Calculated properties

Q: What does r²SCAN+rVV10 give for Hf₀.₅Zr₀.₅O₂ (polar orthorhombic, No. 29) doped with Y and Ta on 6.25% and 6.25% of the cation sites respectively ((001) epitaxial film, 0% biaxial strain, alloy modeled by one Hf₁₄Zr₁₄Y₂Ta₂O₆₄ SQS)?
A: The average Z*_Born(Y) is 4.01 e, the average Z*_Born(Hf) is 5.25 e, the average Z*_Born(Zr) is 5.34 e, the average Z*_Born(Ta) is 6.23 e and the average Z*_Born(O) is -2.64 e.

Task: estimate the r²SCAN+rVV10 result for tetragonal (P42/nmc) ZrO2 with Y on 3.12% of the cation sites and V on 3.12% of the cation sites (stress-free, one quasi-random Zr30YVO64 cell).
Answer: average Z*_Born(Y) 4.03 e, average Z*_Born(Zr) 5.46 e, average Z*_Born(V) 4.80 e and average Z*_Born(O) -2.70 e

Q: What does r²SCAN+rVV10 give for Y:HfO₂, monoclinic P21/c, with Y on 6.25% of cation sites, compensating V_O on 1.56% and uncompensated V_O on 1.56% of O sites (stress-free, Hf₃₀Y₂O₆₂ SQS supercell, one configuration)?
A: The average Z*_Born(Y) is 4.03 e, the average Z*_Born(Hf) is 5.05 e and the average Z*_Born(O) is -2.57 e.

Q: What does r²SCAN+rVV10 give for tetragonal (P42/nmc) Hf0.5Zr0.5O2 with Y on 6.25% of the cation sites, compensating vacancies on 1.56% of the O sites and uncompensated vacancies on 3.12% of the O sites (stress-free, one quasi-random Hf15Zr15Y2O61 cell)?
A: The average Z*_Born(Y) is 4.01 e, the average Z*_Born(Hf) is 5.18 e, the average Z*_Born(Zr) is 5.25 e and the average Z*_Born(O) is -2.70 e.

Task: estimate the r²SCAN+rVV10 result for tetragonal (P42/nmc) HfO2 with Y on 12.5% of the cation sites and compensating vacancies on 3.12% of the O sites (clamped to the polar phase's (111) plane at 0% biaxial strain, in its own lowest orientation, one quasi-random Hf28Y4O62 cell) (remark: the tetragonal cell is distorted, and is tetragonal only on average).
Answer: average Z*_Born(Y) 3.94 e, average Z*_Born(Hf) 5.19 e and average Z*_Born(O) -2.60 e

Q: What does r²SCAN+rVV10 give for P42/nmc Hf₀.₅Zr₀.₅O₂ containing 6.25 cation% Y, 3.12 cation% Ti and compensating vacancies on 1.56% of O sites (stress-free, Zr₁₅Hf₁₄Y₂TiO₆₃ SQS supercell, one configuration)?
A: The average Z*_Born(Y) is 4.00 e, the average Z*_Born(Hf) is 5.31 e, the average Z*_Born(Zr) is 5.37 e, the average Z*_Born(Ti) is 4.92 e and the average Z*_Born(O) is -2.66 e.

Task: estimate the r²SCAN+rVV10 result for the P21/c monoclinic phase of ZrO₂ with Y dopants on 6.25% of cation sites and Ta co-dopants on 6.25% (-2% biaxial strain relative to the polar phase's (001) plane, lowest-energy orientation for this phase, one Zr₂₈Y₂Ta₂O₆₄ SQS cell).
Answer: average Z*_Born(Y) 4.01 e, average Z*_Born(Zr) 5.32 e, average Z*_Born(Ta) 6.33 e and average Z*_Born(O) -2.65 e

Task: estimate the r²SCAN+rVV10 result for Y-doped tetragonal (P42/nmc) Hf₀.₅Zr₀.₅O₂ with Y on 6.25% of cation sites and compensating vacancies on 1.56% of O sites (-1% biaxial strain relative to the polar phase's (001) plane, lowest-energy orientation for this phase, one Hf₁₅Zr₁₅Y₂O₆₃ SQS cell).
Answer: average Z*_Born(Y) 3.98 e, average Z*_Born(Hf) 5.27 e, average Z*_Born(Zr) 5.38 e and average Z*_Born(O) -2.66 e

Task: estimate the r²SCAN+rVV10 result for P42/nmc ZrO₂ containing 6.25 cation% Y, compensating O vacancies on 1.56% and further uncompensated O vacancies on 3.12% of the O sites (stress-free, Zr₃₀Y₂O₆₁ SQS supercell, one configuration).
Answer: average Z*_Born(Y) 4.02 e, average Z*_Born(Zr) 5.31 e and average Z*_Born(O) -2.74 e

Q: What does r²SCAN+rVV10 give for ZrO₂ (polar orthorhombic, No. 29) doped with Y and Nb on 6.25% and 6.25% of the cation sites respectively (stress-free, Zr₂₈Y₂Nb₂O₆₄ SQS supercell, one configuration)?
A: The average Z*_Born(Y) is 4.04 e, the average Z*_Born(Zr) is 5.39 e, the average Z*_Born(Nb) is 6.26 e and the average Z*_Born(O) is -2.68 e.

Q: What does r²SCAN+rVV10 give for ZrO₂ (polar orthorhombic, No. 29) doped with Y and V on 9.38% and 9.38% of the cation sites respectively (stress-free, Zr₂₆Y₃V₃O₆₄ SQS supercell, one configuration) (remark: the polar phase is strongly distorted)?
A: The average Z*_Born(Y) is 4.07 e, the average Z*_Born(Zr) is 5.43 e, the average Z*_Born(V) is 5.57 e and the average Z*_Born(O) is -2.66 e.

Q: What does r²SCAN+rVV10 give for Y-doped tetragonal (P42/nmc) Hf₀.₅Zr₀.₅O₂ with Y on 12.5% of cation sites and compensating vacancies on 3.12% of O sites (+2% biaxial strain relative to the polar phase's (111) plane, lowest-energy orientation for this phase, one Hf₁₄Zr₁₄Y₄O₆₂ SQS cell) (remark: the tetragonal cell is distorted, and is tetragonal only on average)?
A: The average Z*_Born(Y) is 3.95 e, the average Z*_Born(Hf) is 5.16 e, the average Z*_Born(Zr) is 5.28 e and the average Z*_Born(O) is -2.61 e.